DFT results

When B4PAs2Sb (R3m) is calculated with PET-MAD-S 1.6 (machine-learned potential), the ΔHf is -0.02 eV/atom.

We ran PET-OMat-S (machine-learned potential) on Co incorporated on the Pt sublattice (Co_Pt) (site 1 of 3) in Pt₄Zr₃ (R-3) (1 in 16) and found that its energy of substitution is 1.20 eV.

When P incorporated on the N sublattice (P_N) (site 2 of 2) in Al₄Zr₈CN₃ (P-3m1) (1 in 9) is calculated with DFT (PBEsol), the energy of substitution is 2.14 eV.

We ran DFT (r2SCAN) on Sr incorporated on the K sublattice (Sr_K) (9-fold site) in Ruddlesden-Popper Ni₂K₃F₇ (1 in 6) (remark: not the ground state) and found that its a is 4.058 Å, its c is 20.76 Å, its ⟨dNN⟩ (dopant site, 9-fold coordination) is 2.674 Å and its ΔV/V (per-atom volumes) is 1.338 %.